Crystal & System & Functional & Remark & Energy of the crystal that it was cut from relative to the bulk monoclinic (P21/c) phase [meV per cation] \\
\hline
free-standing (110) slab of cubic (Fm-3m) ZrO$_{2}$ with 8 cation layers & after adsorption of 2 H$_{2}$O per 36 Å² on each of the two surfaces & LDA on r2SCAN+rVV10 geometries & not checked against measurements & 94.9 \\
a free-standing (100) film of 8 cation layers cut from tetragonal (P42/nmc) Hf0.5Zr0.5O2 & indexed on a 3.6 × 3.6 × 5.2 Å cell, Hf and Zr in alternate planes, 1×2 cell, bare & one-shot HSE06 on r2SCAN+rVV10 orbitals and geometries & not checked against measurements & 125.5 \\
unsupported 4-cation-layer HfO$_{2}$ (010) slab cleaved from the antipolar Pbca phase & indices in the a, b, c = 10.0, 5.2, 5.0 Å setting, adsorbate-free & one-shot HSE06 on r2SCAN+rVV10 orbitals and geometries & not checked against measurements & 56.9 \\